According to GGA-PBEsol, a substitutional gallium impurity at the mercury site (site 4 of 4) in Cd$_2$Hg$_4$S$_3$Te$_3$ (space group P3m1, No. 156) (doped with 25% gallium) has a lattice constant a of 4.388 Å, a lattice constant c of 20.94 Å, a mean distance from the doped site to its 4 nearest neighbours of 2.523 Å and a change in volume per atom of -1.739 %. According to r2SCAN+rVV10, a sheet of Ta$_2$PdSe$_6$ (space group C2/m, No. 12) (1-layer slab) has a work function of 5.2 eV.